{"formula": "α-cristobalite SiO2(101) with 4.9 single silanols per nm²", "case": "band of the rock of CH3 bonded to Si (mixed with the antisymmetric Si-C stretch of CH3 bonded to Si; the 2nd highest in wavenumber of 3 such; 2 modes per cell) at the reacting site before the step O-SiMe3* + SiH(NMe2)3 → O-SiH(NMe2)2* + SiMe3(NMe2) (earlier: SiMe3(NMe2) binds at O-H and loses NMe2 as HNMe2), 1.6 nm² cell", "xc": "PBEsol", "remark": "not checked against measurements; rough, from few k-points", "infrared intensity (per cell, summed over both in-plane directions) [km/mol]": 96}